DFT results

[r²SCAN] TaC in Fm-3m, cubic, diffusion of interstitial Os: q_Bader(Os) at the transition state = -0.17 e, Os magnetic moment at the saddle point = 0 μB, defect relaxation volume in the saddle-point configuration = 25.8 Å³, minimum Os-C distance at the transition state = 1.93 Å, minimum Os-Ta distance at the transition state = 2.16 Å
[r²SCAN] cubic Y2O3 in Ia-3, cubic, Ge_{Y}-Ca_{Y}, charge 0, on the Y site with 6 O at 2.25 to 2.33 Å, atom: Ca with 6 O at 2.27 to 2.62 Å, part of the defect: ground-state partial charge on calcium from Bader analysis = 1.57 e